Calculated properties

compound & symmetry & method & average volume per atom [Å³ per atom] \\
\hline
Ba2LaTaO6 & R-3 & DFT-PBE & 16.5 \\
C$_{3}$Ge$_{3}$Si$_{4}$ & Imm2 & GFN1-xTB (tight binding) & 16.1 \\